Calculated properties

Compound & Symmetry & System & Theory & Remark & Result & experimental value \\
\hline
beta-dichromium nitride & P$\bar{3}$1m & - & DFT (LDA) & doubtful: it includes the strain energy of another functional's geometry & energy of formation -0.69 eV per atom & formation enthalpy = -125.52 kJ/mol (single crystal, 298.15 K, adopted from combustion calorimetry and nitrogen equilibrium pressures) \\
In$_4$GeSb$_2$Se & I$\bar{4}$2m & - & DFT (r2SCAN) & - & mean distance to the nearest neighbour 2.699 Å; lattice constant a 6.372 Å; lattice constant c 12.80 Å; mean distance from the In site to its 4 nearest neighbours 2.765 Å & - \\
Cs2H4AsPO8 & C2 & - & DD-r2SCANH & - & theoretical smallest direct gap 8.857 eV & - \\
MoNb$_2$TaC$_4$ & P$\bar{1}$ & ordered variant in P$\bar{1}$ & hybrid DFT (HSE06) & doubtful: it includes the strain energy of another functional's geometry & energy relative to the C2/m order -10.21 meV/atom & - \\